Simulation summary

compound & case & theory & remark & shortest bond length Ru-Ru [Å] & longest bond length Ru-Ru [Å] & bond length Ru-O (to the adsorbate) [Å] & bond length Ru-C (to the adsorbate) [Å] \\
\hline
adsorbate-free Ru (0001) facet & surface Ru atom (bonded to 9 Ru, and to O and C of the adsorbate; level with the adsorbate-free surface's top heavy atom; one of 2 alike) beside the adsorbed product of the step W(CO)5* → W(CO)4* + CO* (earlier: W(CO)6 dissociates at its bond to CO), 0.99 nm⁻² coverage & r2SCAN+rVV10 & the product may have lower forms & 2.59 & 2.74 & 2.19 & 2.52 \\